A surface Ta atom (bonded to 3 N, and to F of the adsorbate; 0.1 Å above the adsorbate-free surface's top heavy atom; one of 5 alike) beside reacted MoF6 (split into F4Mo (on Ta) and 2 × F (on Ta)) on bare θ-TaN(0001), ending in Ta (surface coverage 1.12 nm⁻²) was studied in r2SCAN on r2SCAN+rVV10 geometries (remark: the surface is metastable, as it has a lower form; other products may be lower), where its Ta Bader charge (ground state) equals 1.10 e, its net Bader charge of the core-ionized tantalum atom, core-hole charge included equals 0.49 e and its difference between the highest and lowest initial-state Ta 4f7/2 shifts of like atoms equals 0.20 eV.